SbInTe2 [R-3m]
functional: r2SCAN
density ρ: 6.362 g/cm3
mean NN distance: 3.152 Å
a: 4.474 Å
length of lattice vector c: 22.21 Å
mean bond length between the Sb site and its 6 nearest neighbours: 3.125 Å

KRbAl2O4 [I-4, no. 82]
functional: MS1
volume: 15 Å³ per atom

VTaNb [P3m1, no. 156]
functional: PBEsol
E_f: 0.1 eV per atom

Pr2Cu2GeSn [P-6m2, no. 187]
functional: SevenNet-l3i5 (machine-learned potential)
volume: 23 Å³ per atom

HfSnSe4 [P2/m, no. 10]
functional: r²SCAN+rVV10
DOS near E_F (about ±0.4 eV): 0.209 states/eV per atom

SrSn2S3 [I4/mmm, no. 139], at the lattice parameters of CaSn2S3
functional: PBEsol
remark: doubtful
computed band gap: 0.0 eV

GaBP2 [P-4m2, no. 115], uniaxially strained by +0.8% along [100]
functional: r2SCAN
length of lattice vector c: 5.132 Å
density ρ: 3.761 g/cm3
mean NN distance: 2.116 Å
min. P–1NN distance: 2.053 Å
maximum distance from P to its first-shell neighbors: 2.297 Å
average Poisson strain: -0.134 %

ilmenite-type sodium manganese trichloride, (11-20) biaxial strain, ε = -1.5%
functional: optB86b-vdW
net magnetization: 1.0 μB/atom